Simulation summary

Within r2SCAN meta-GGA, a Si dangling bond (backed by three C) with P in place of the Si near the interface of nitrided SiO2 on the polar faces of 4H-SiC (0.7 Å into the 4H-SiC from interface 1, the Si face, (0001), of 4H-SiC against nitrided SiO2) (remark: one site in one model; shallow levels aren't counted) is found to have an equilibrium charge state for E_F = E_VBM of 4H-SiC of 1 e and a q at E_F = E_CBM (4H-SiC) of 0.00 e.